First-principles data

At the GGA-PBE level, ordered Rb₀.₇₅Li₀.₂₅Pb (space group Cmcm) shows a total magnetic moment per atom of 0.00 μB per atom.
At the GGA-PBE level, Al₄O₅F₂ (space group Amm2) shows a total magnetic moment per atom of 0.00 μB per atom.
According to r²SCAN+rVV10, Tl2ZnSiSe4 (space group I-4) has a total magnetic moment per atom of 0.00 μB per atom.
At the r²SCAN+U level, CaNi(SeO3)2 (space group C2/c) (remark: the magnetic order is undecided) shows a total magnetic moment per atom of 0.20 μB per atom.
According to r²SCAN, double perovskite Ca₂MgOsO₆ has a total magnetic moment per atom of 0.20 μB per atom.
According to r²SCAN+rVV10, molybdenum nitride trichloride (space group P1̄) has a total magnetic moment per atom of 0.00 μB per atom.
At the r²SCAN level, MgNi8 (space group I4/mmm) shows a total magnetic moment per atom of 0.52 μB per atom.
According to r²SCAN, Cs2KCd3P3 (space group P4/nmm) has a total magnetic moment per atom of 0.00 μB per atom.
At the r²SCAN level, Er₂MgGe₂ (space group P4/mbm) (remark: 4f moments left out) shows a total magnetic moment per atom of 0.00 μB per atom.
At the GGA-PBE level, YPt2Ga (space group Pnma) shows a total magnetic moment per atom of 0.00 μB per atom.
According to r²SCAN, IrSb3 (space group Im-3) has a total magnetic moment per atom of 0.00 μB per atom.
At the GGA-PBE level, Ba₂YOsO₆ (space group Fm3̄m) shows a total magnetic moment per atom of 0.00 μB per atom.
At the r²SCAN level, CaMn₂O₄ (space group Fdd2) shows a total magnetic moment per atom of 0.00 μB per atom.
According to GGA-PBE, Cs₃Mn₄Te₆ (space group F222) has a total magnetic moment per atom of 0.69 μB per atom.
At the r²SCAN level, K₂HgPdF₆ (space group R3̄) shows a total magnetic moment per atom of 0.00 μB per atom.
At the r²SCAN level, Ti₃Pt₄Ge₄ (space group P4̄3m) (remark: the magnetic order is undecided) shows a total magnetic moment per atom of 0.05 μB per atom.